DFT results

## hexagonal Ti₂As (titanium arsenide) (P-62m, hexagonal)
DFT (PBEsol) results
remark: doubtful
phonon-limited resistivity at 300 K: 227.0 μΩ cm

## tetragonal YAlO₂S (P4mm, tetragonal)
PET-OMAD-S (machine-learned potential) results
shear modulus (Hill average): 60.12 GPa
Young's modulus (Hill average): 154.2 GPa
elastic constant C11: 241.0 GPa
elastic constant C12: 110.5 GPa
elastic constant C13: 58.86 GPa
elastic constant C33: 162.3 GPa